According to PBEsol on r2SCAN geometries, P on Ru's site in amorphous Ru80P20 (mean over sites) (remark: not checked against measurements; a learned potential made the glass; some hops end in hardly any well; sites were chosen for an easy hop of the host's atom) has a barrier to jump into a neighbouring Ru vacancy of 0.52 eV. At the RPBE on r2SCAN geometries level, B at an Ru site in a-Ru$_{80}$P$_{20}$ (mean across local environments, one per site) (remark: not checked against measurements; a learned potential made the glass; sites were chosen for an easy hop of the host's atom) shows a barrier to jump into a neighbouring Ru vacancy of 0.82 eV.